PBEsol gives V2Fe3Si (P6_3/mmc, hexagonal) a c13 of 134.4 GPa, a c33 of 396.0 GPa, a c44 of 97.20 GPa, a largest atomic spin magnetic moment of 1.418 Bohr magnetons, a Voigt-Reuss-Hill Poisson ratio ν_VRH of 0.274 and a speed of sound (longitudinal, polycrystalline) of 7.422 km/s.

PBEsol predicts that ordered Sn0.5Ge0.5Se2 (P-42c, tetragonal) has a c13 of 23.95 GPa, a c33 of 34.78 GPa, a c44 of 18.47 GPa, a Voigt-Reuss-Hill Poisson ratio ν_VRH of 0.318, a speed of sound (longitudinal, polycrystalline) of 2.588 km/s and an aggregate shear-wave velocity VS of 1.337 km/s.

r2SCAN gives Li2TeF6 (P-31m) a c13 of 46.86 GPa, a c33 of 105.6 GPa, a c44 of 47.50 GPa, a Voigt-Reuss-Hill Poisson ratio ν_VRH of 0.263, a speed of sound (longitudinal, polycrystalline) of 5.119 km/s and an aggregate shear-wave velocity VS of 2.904 km/s.

PBEsol predicts that Th2NSbO (I-4m2, tetragonal) has a c13 of 62.71 GPa, a c33 of 154.7 GPa, a c44 of 28.91 GPa, a Voigt-Reuss-Hill Poisson ratio ν_VRH of 0.297, a speed of sound (longitudinal, polycrystalline) of 4.141 km/s and an aggregate shear-wave velocity VS of 2.225 km/s.

PBEsol gives Be2HgZnTe4 (P3m1, trigonal) a c13 of 29.42 GPa, a c33 of 117.4 GPa, a c44 of 19.63 GPa, a Voigt-Reuss-Hill Poisson ratio ν_VRH of 0.293, a speed of sound (longitudinal, polycrystalline) of 3.651 km/s and an aggregate shear-wave velocity VS of 1.975 km/s.

PBEsol gives ordered In0.6Ga0.4P (I-4m2, tetragonal) a c13 of 55.82 GPa, a c33 of 109.3 GPa, a c44 of 49.14 GPa, a Voigt-Reuss-Hill Poisson ratio ν_VRH of 0.276, a calculated Vickers hardness (empirical relation) of 5.788 GPa and a speed of sound (longitudinal, polycrystalline) of 5.205 km/s.

PBEsol gives MnAlSi (P4/nmm, tetragonal) a c13 of 92.89 GPa, a c33 of 305.4 GPa, a c44 of 62.59 GPa, a largest atomic spin magnetic moment of 1.591 Bohr magnetons, a Voigt-Reuss-Hill Poisson ratio ν_VRH of 0.298 and a speed of sound (longitudinal, polycrystalline) of 7.417 km/s.

PBEsol predicts that BaSrCuGe (R3m, rhombohedral) has a c13 of 6.97 GPa, a c33 of 30.69 GPa, a c44 of 1.84 GPa and a Voigt-Reuss-Hill Poisson ratio ν_VRH of 0.312.